Calculated properties

At the harmonic transition-state theory on optB88-vdW//rev-vdW-DF2 level, the reaction Ru(tmm)* → Ru(CH2C(CH)CH2)* + H* on Ru(10-11) (tmm: trimethylenemethane) (remark: the same calculation in rev-vdW-DF2 missed its lab check on barriers) shows a log10 of the forward rate constant in s⁻¹ (200 °C) of 9.2, a log10 of the forward rate constant in s⁻¹ (300 °C) of 9.9, a log10 of the forward rate constant in s⁻¹ (400 °C) of 10.4 and a log10 of the backward rate constant in s⁻¹ (300 °C, per site at unit coverages) of 7.4.
At the harmonic transition-state theory on r²SCAN+rVV10//rev-vdW-DF2 level, the reaction Si(CH3)(OC(CF3)(CHC(CF3)(O)))* → hfac* + SiCH3* on Cu(111) (hfac: hexafluoroacetylacetonate) (remark: the same calculation in rev-vdW-DF2 missed its lab check on barriers) shows a log10 of the forward rate constant in s⁻¹ (200 °C) of 4.9, a log10 of the forward rate constant in s⁻¹ (300 °C) of 6.4, a log10 of the forward rate constant in s⁻¹ (400 °C) of 7.5 and a log10 of the backward rate constant in s⁻¹ (300 °C, per site at unit coverages) of 10.3.
According to harmonic transition-state theory on optB88-vdW//rev-vdW-DF2, *AlH2 → *AlH + *H on RuAl(100) (Al-terminated) (remark: the same calculation in rev-vdW-DF2 missed its lab check on barriers) has a log10 of the forward rate constant in s⁻¹ (200 °C) of 5.2, a log10 of the forward rate constant in s⁻¹ (300 °C) of 6.6, a log10 of the forward rate constant in s⁻¹ (400 °C) of 7.5 and a log10 of the backward rate constant in s⁻¹ (300 °C, per site at unit coverages) of 10.0.
According to harmonic transition-state theory on rev-vdW-DF2, the reaction MoHCp(CO)3* + O* → MoHCp(CO)2* + CO2* on Mo(110) (remark: this method missed its lab check on barriers; only an estimate, as no saddle converged) has a log10 of the forward rate constant in s⁻¹ (200 °C, per site at unit coverages) of -4.8, a log10 of the forward rate constant in s⁻¹ (300 °C, per site at unit coverages) of -1.7, a log10 of the forward rate constant in s⁻¹ (400 °C, per site at unit coverages) of 0.6 and a log10 of the backward rate constant in s⁻¹ (300 °C, per site at unit coverages) of 6.2.
At the harmonic transition-state theory on optB88-vdW//rev-vdW-DF2 level, the reaction AlCpI2* → AlCpI* + I* on Al/Sc-terminated Al3Sc(111) (remark: the same calculation in rev-vdW-DF2 missed its lab check on barriers) shows a log10 of the forward rate constant in s⁻¹ (200 °C) of 11.4, a log10 of the forward rate constant in s⁻¹ (300 °C) of 11.6, a log10 of the forward rate constant in s⁻¹ (400 °C) of 11.7, a log10 of the backward rate constant in s⁻¹ (300 °C, per site at unit coverages) of 10.9 and a log10 of the reaction probability per collision from the gas (300 °C) of 0.0.
At the harmonic transition-state theory on rev-vdW-DF2 level, the reaction CF3C(O)2CHC(CF3)O* → hfac* + O* on Rh(111) (hfac: hexafluoroacetylacetonate) (remark: this method missed its lab check on barriers) shows a log10 of the forward rate constant in s⁻¹ (200 °C) of 10.3, a log10 of the forward rate constant in s⁻¹ (300 °C) of 10.7, a log10 of the forward rate constant in s⁻¹ (400 °C) of 11.0 and a log10 of the backward rate constant in s⁻¹ (300 °C, per site at unit coverages) of 3.2.
At the harmonic transition-state theory on r²SCAN+rVV10//rev-vdW-DF2 level, the conversion of Pt(CH3)* + H* to Pt* + CH4* on the Si termination of PtSi(011) (cell axes b < a < c) (remark: the same calculation in rev-vdW-DF2 missed its lab check on barriers; the saddle is only one stage's, and another may be higher; DFT didn't follow the whole path) shows a log10 of the forward rate constant in s⁻¹ (200 °C, per site at unit coverages) of 3.7, a log10 of the forward rate constant in s⁻¹ (300 °C, per site at unit coverages) of 5.4, a log10 of the forward rate constant in s⁻¹ (400 °C, per site at unit coverages) of 6.7 and a log10 of the backward rate constant in s⁻¹ (300 °C, per site at unit coverages) of 11.1.
At the harmonic transition-state theory on optB88-vdW//rev-vdW-DF2 level, the reaction CH2CH(O)CHC* + O* → CHCH(O)CHC* + OH* on Ir(111) (remark: the same calculation in rev-vdW-DF2 missed its lab check on barriers; a much lower path may exist) shows a log10 of the forward rate constant in s⁻¹ (200 °C, per site at unit coverages) of -1.7, a log10 of the forward rate constant in s⁻¹ (300 °C, per site at unit coverages) of 0.9, a log10 of the forward rate constant in s⁻¹ (400 °C, per site at unit coverages) of 2.7 and a log10 of the backward rate constant in s⁻¹ (300 °C, per site at unit coverages) of 6.5.
At the harmonic transition-state theory on RPBE//rev-vdW-DF2 level, the surface reaction N(CH3)2(ads) + H2O(ads) → HN(CH3)2(ads) + OH(ads) on W(110) shows a log10 of the forward rate constant in s⁻¹ (200 °C, per site at unit coverages) of 8.8, a log10 of the forward rate constant in s⁻¹ (300 °C, per site at unit coverages) of 9.4, a log10 of the forward rate constant in s⁻¹ (400 °C, per site at unit coverages) of 9.9 and a log10 of the backward rate constant in s⁻¹ (300 °C, per site at unit coverages) of 5.7.
At the harmonic transition-state theory on r²SCAN+rVV10//rev-vdW-DF2 level, the reaction HCHO* → CH2* + O* on Mo/Si-terminated tetragonal MoSi2(110) (remark: the same calculation in rev-vdW-DF2 missed its lab check on barriers) shows a log10 of the forward rate constant in s⁻¹ (200 °C) of 3.5, a log10 of the forward rate constant in s⁻¹ (300 °C) of 5.3, a log10 of the forward rate constant in s⁻¹ (400 °C) of 6.5, a log10 of the backward rate constant in s⁻¹ (300 °C, per site at unit coverages) of -3.3 and a log10 of the reaction probability per collision from the gas (300 °C) of 0.0.
According to harmonic transition-state theory on RPBE//rev-vdW-DF2, the conversion of Ti(CH3CH(CH2)CH3)(CH3)Cl2* + H* to Ti(CH3)Cl2* + CH3CH(CH3)CH3* over the Al-terminated (110) surface of Al3Ti has a log10 of the forward rate constant in s⁻¹ (200 °C, per site at unit coverages) of 6.9, a log10 of the forward rate constant in s⁻¹ (300 °C, per site at unit coverages) of 8.1, a log10 of the forward rate constant in s⁻¹ (400 °C, per site at unit coverages) of 8.9 and a log10 of the backward rate constant in s⁻¹ (300 °C, per site at unit coverages) of -1.1.
According to harmonic transition-state theory on RPBE//rev-vdW-DF2, the breakup of surface-bound SiCl2OCH(CH3)2 into surface-bound SiClOCH(CH3)2 and Cl fragments on (021)-oriented, Si-terminated C49 TiSi2 (crystal axes chosen so that a < c < b) (remark: the barrier may be too low, as DFT didn't follow the whole path) has a log10 of the forward rate constant in s⁻¹ (200 °C) of 9.8, a log10 of the forward rate constant in s⁻¹ (300 °C) of 10.4, a log10 of the forward rate constant in s⁻¹ (400 °C) of 10.8 and a log10 of the backward rate constant in s⁻¹ (300 °C, per site at unit coverages) of 5.4.
At the harmonic transition-state theory on RPBE//rev-vdW-DF2 level, the step in which adsorbed AlH3Cl and adsorbed NiCl react to give adsorbed AlH2Cl and adsorbed NiHCl on Al/Ni-terminated NiAl(110) shows a log10 of the forward rate constant in s⁻¹ (200 °C, per site at unit coverages) of 9.4, a log10 of the forward rate constant in s⁻¹ (300 °C, per site at unit coverages) of 10.0, a log10 of the forward rate constant in s⁻¹ (400 °C, per site at unit coverages) of 10.5 and a log10 of the backward rate constant in s⁻¹ (300 °C, per site at unit coverages) of 8.4.
At the harmonic transition-state theory on rev-vdW-DF2 level, the reaction Ta((CH3)3CN)(N(CH3)2)2(NH)* → Ta((CH3)3CN)(N(CH3)2)2N* + H* on N-terminated ε-TaN(10-11) (remark: this method missed its lab check on barriers) shows a log10 of the forward rate constant in s⁻¹ (200 °C) of 4.6, a log10 of the forward rate constant in s⁻¹ (300 °C) of 5.9, a log10 of the forward rate constant in s⁻¹ (400 °C) of 6.8 and a log10 of the backward rate constant in s⁻¹ (300 °C, per site at unit coverages) of -3.7.
At the harmonic transition-state theory on r²SCAN+rVV10//rev-vdW-DF2 level, scission of surface-bound CHC into surface-bound CH and a carbon adatom on the Al/Rh termination of RhAl(110) (remark: the same calculation in rev-vdW-DF2 missed its lab check on barriers) shows a log10 of the forward rate constant in s⁻¹ (200 °C) of -10.9, a log10 of the forward rate constant in s⁻¹ (300 °C) of -6.8, a log10 of the forward rate constant in s⁻¹ (400 °C) of -3.9 and a log10 of the backward rate constant in s⁻¹ (300 °C, per site at unit coverages) of 6.7.
According to harmonic transition-state theory on rev-vdW-DF2, the reaction Ir(EtCp)(cod)* → Ir(cyclo[C(CHCH3)CHCHCHCH])(cod)* + H* on Si-terminated IrSi(011) (axes b < a < c) (cod: 1,5-cyclooctadiene) (remark: this method missed its lab check on barriers; the barrier may be too low, as DFT didn't follow the whole path; the barrier may be far too high, as the path may not begin at the reactant's lowest pose) has a log10 of the forward rate constant in s⁻¹ (200 °C) of 3.6, a log10 of the forward rate constant in s⁻¹ (300 °C) of 5.3, a log10 of the forward rate constant in s⁻¹ (400 °C) of 6.4, a log10 of the backward rate constant in s⁻¹ (300 °C, per site at unit coverages) of -5.5 and a log10 of the reaction probability per collision from the gas (300 °C) of -1.9.